DFT results

[DFT-r2SCAN] CaZn₃F₈ (#221): me* = 0.45 m0
[GLLB-SC] ordered Hf₀.₅Zr₀.₅S₂ (#10), 2D form, 2-layer (remark: doubtful): me* = 0.47 m0
[DFT-PBEsol] Zn8SeS6O (F-43m): me* = 0.15 m0
[PBE+D3(BJ)] WMoS3Se (Cm), sheet, 2 layers (remark: doubtful): me* = 0.80 m0